Relaxed structures from a DFT study of O on S's site in free-standing monolayer MoS2 (2H) under 2% biaxial compression

They can include metastable forms and reference structures, such as a clean host or a free molecule. Learned potentials proposed many of the starting structures, and made any amorphous part.

A slab (Mo36OS71, charge -1, net moment 1 μB), relaxed in HSE06:
108
Lattice="18.5239 0 0 -9.262 16.0422 0 0 0 19" pbc="T T F"
S -0.001 1.783 7.823
S 3.097 1.797 7.963
S 6.178 1.787 8.018
S 9.262 1.79 8.028
S 12.346 1.787 8.019
S 15.43 1.795 7.964
S -1.556 4.457 7.967
S 1.555 4.456 7.969
S 4.641 4.464 8.011
S 7.724 4.457 8.034
S 10.8 4.457 8.034
S 13.881 4.466 8.012
S -3.093 7.131 8.017
S 0 7.146 7.994
S 3.093 7.132 8.018
S 6.179 7.133 8.035
S 9.262 7.13 8.043
S 12.348 7.133 8.033
S -4.633 9.804 8.033
S -1.544 9.804 8.023
S 1.543 9.805 8.022
S 4.631 9.805 8.033
S 7.719 9.8 8.036
S 10.805 9.799 8.038
S -6.176 12.473 8.019
S -3.085 12.476 8.024
S -0.001 12.478 8.027
S 3.088 12.476 8.021
S 6.175 12.472 8.016
S 9.262 12.471 8.006
S -7.727 15.138 7.963
S 4.623 15.148 7.999
S 7.726 15.137 7.963
S -4.627 15.151 8.001
S -1.542 15.152 8.025
S 1.539 15.151 8.026
Mo 3.064 0.019 9.537
Mo 15.452 0.014 9.536
Mo 0 0.064 9.48
Mo -1.489 2.639 9.479
Mo 1.494 2.634 9.481
Mo -0.004 5.345 9.538
Mo 6.167 0.004 9.582
Mo 9.259 0.012 9.595
Mo 12.357 0.003 9.581
Mo 4.614 2.676 9.569
Mo 7.716 2.671 9.598
Mo 10.809 2.673 9.598
Mo 13.912 2.674 9.568
Mo -3.078 5.334 9.568
Mo 3.08 5.334 9.568
Mo 9.263 5.347 9.608
Mo 6.172 5.35 9.597
Mo 12.348 5.353 9.597
Mo -4.628 8.016 9.598
Mo -1.538 8.01 9.581
Mo 1.541 8.013 9.581
Mo 4.629 8.016 9.597
Mo 7.718 8.02 9.608
Mo 10.811 8.014 9.608
Mo -6.177 10.701 9.598
Mo -3.087 10.699 9.595
Mo 0 10.694 9.593
Mo 3.083 10.702 9.594
Mo 6.178 10.701 9.597
Mo 9.259 10.711 9.597
Mo -4.635 13.373 9.581
Mo -1.545 13.368 9.593
Mo 1.549 13.364 9.593
Mo 4.637 13.373 9.58
Mo 7.73 13.378 9.567
Mo 10.793 13.382 9.568
O -0.002 1.784 10.552
S 3.015 1.791 11.104
S 6.147 1.784 11.15
S 12.377 1.783 11.148
S 15.512 1.788 11.099
S -1.511 4.389 11.096
S 1.511 4.39 11.095
S 4.609 4.447 11.146
S 13.912 4.448 11.145
S -3.074 7.106 11.15
S 0.001 7.101 11.138
S 3.074 7.107 11.148
S -6.188 12.502 11.148
S 6.187 12.501 11.149
S -7.765 15.212 11.101
S -4.666 15.173 11.131
S 4.662 15.17 11.131
S 7.763 15.21 11.099
S 9.262 1.786 11.168
S 7.712 4.45 11.171
S 10.812 4.451 11.172
S 6.167 7.127 11.17
S 9.262 7.13 11.177
S 12.36 7.127 11.173
S -4.63 9.806 11.164
S -1.54 9.79 11.158
S 1.54 9.792 11.158
S 4.627 9.808 11.163
S 7.718 9.813 11.169
S 10.805 9.812 11.168
S -3.095 12.485 11.158
S 0 12.478 11.16
S 3.098 12.486 11.159
S 9.261 12.507 11.151
S -1.554 15.156 11.156
S 1.553 15.155 11.155
